Formula, Symmetry, Theory, Wire-grid extinction ratio (ER) at λ = 193 nm [dB], WGP transmission T (λ = 193 nm) [%]
Tl2PbO4, Fd-3m, "Meep, on r2SCAN with the gap of HSE06", 45.6, 28